Computed values

HISS predicts that a neutral missing F atom in trigonal NbGaF$_6$ (P312) (supercell size: 24 atoms) has a calculated occupied-unoccupied gap of 3.012 eV and a total spin magnetic moment of the cell of 1 μB.